cubic ScMnCo4 (space group F-43m) by LDA+U -> average DOS within approximately ±0.2 eV of the Fermi level 1.340 states/eV per atom, spin polarisation of the electronic states near the Fermi level -23.05 %, maximum local spin moment 3.165 μ_B
HfTiAu2 (space group P4mm), at 10 GPa by LDA -> average DOS within approximately ±0.2 eV of the Fermi level 0.481 states/eV per atom, Fermi velocity averaged over the Fermi surface 4.633 10⁵ m/s
tetragonal Al2Si (space group P4/nmm) by LAK -> average DOS within approximately ±0.2 eV of the Fermi level 0.384 states/eV per atom
orthorhombic Rh2Ni2Mg3In (space group Fmmm), under biaxial strain of -1.5% in the (100) plane by r2SCAN -> average DOS within approximately ±0.2 eV of the Fermi level 0.234 states/eV per atom, energy difference ΔE with respect to the unstrained lattice 3.971 meV atom⁻¹, mean biaxial stress (tension positive) -2.851 GPa
tetragonal TaAu (space group P4/nmm) by PBEsol -> average DOS within approximately ±0.2 eV of the Fermi level 0.986 states/eV per atom, Fermi velocity averaged over the Fermi surface 2.931 10⁵ m/s
tetragonal SrAlSi (space group P4/nmm) by LDA -> average DOS within approximately ±0.2 eV of the Fermi level 0.662 states/eV per atom
trigonal Hf6CO2 (space group P-31m) by HSE06 -> average DOS within approximately ±0.2 eV of the Fermi level 0.537 states/eV per atom
orthorhombic WMoSi2 (space group Imm2) by vdW-DF-cx -> average DOS within approximately ±0.2 eV of the Fermi level 0.368 states/eV per atom, Fermi velocity averaged over the Fermi surface 4.540 10⁵ m/s